Calculated properties

Calculations on an O atom (bonded to 4 Zn at 1.89 to 1.97 Å) in amorphous Ga-Zn oxide (Ga:Zn = 1:2) (defect-free, quenched sample 6) with r2SCAN with semicore states (remark: such values missed their lab check; a learned potential made the glass) yield a ¹⁷O quadrupole coupling C_Q (eQV_zz/h) of -1.82 MHz.